crystal  case  theory  remark  quadrupole coupling C_Q of ¹¹⁵In [MHz]
underdense amorphous InGaZnO₄ of density 5.53 g/cm³  In atom (bonded to 6 O; to 5 O without the defect; 3.99 Å from the defect) at an O vacancy (charge +2; the missing O was bonded to 2 In and 2 Zn; nearest metals In at 2.0 Å, Zn at 2.5 Å, In at 2.6 Å, Zn at 3.1 Å and Zn at 3.3 Å)  LAK on r2SCAN geometries  such values missed their lab check, which had only other elements; a learned potential made the glass; includes a lasting rearrangement of the glass  194